According to rVV10, C7H3F2P (P2_1/m, #11) has a bulk modulus B of 10 GPa.

At the DFT-PBEsol level, Mg1 Nd1 O1 P1 (R-3m, #166) shows a maximum site-projected spin moment of 2.859 μB.

At the PET-OMAD-S (machine-learned potential) level, Hf2ZrTiSi4 (Pm) shows a heat of formation of -0.9 eV/atom.

According to WC, Ge1 Mn3 (Pm-3m, #221) (+1.5% uniaxial strain along [001]) has a total magnetic moment per atom of 1.3 μB/atom. When unstrained Ge1 Mn3 (D0_22, I4/mmm) is measured, the saturation moment per atom is 0.23 μB (298 K, composition Mn3.4Ge).